Calculated properties

PBEsol on rescaled r²SCAN geometries gives a free-standing 0.4 nm thick (001) film of Mo2N (space group I41/amd) (6 atomic layers) (remark: this method missed its lab check on elements' work functions) a workfunction ϕ of 3.68 eV.